Compound  Space group  Case  Functional  ΔE vs. the undeformed cell [meV atom⁻¹]  Average in-plane stress (tensile positive) [GPa]
K2TlCl3  Immm  +1.5% biaxial strain in the (100) plane, other dimensions held  SevenNet-0 (machine-learned potential)  1.669  0.527